DFT results

Q: What does PBEsol ΔSCF on r²SCAN+rVV10 geometries give for a surface Ti atom (bonded to 5 N, and to F of the adsorbate; 0.2 Å above the adsorbate-free surface's top heavy atom) beside the adsorbed product of the step MoF6 → MoF5* + F* on clean TiN(100) surface (at a coverage of 0.86/nm²) (remark: its lab check passed, but had no case like this; the program warned about the relaxation's electronic state; may be in another magnetic state; its calibration, in a metal, may not carry over; the product may have lower forms; may include a change of magnetic state)?
A: The core-level Ti 2p3/2 binding energy (from the Fermi level, calibrated to one measured line) is 455.20 eV.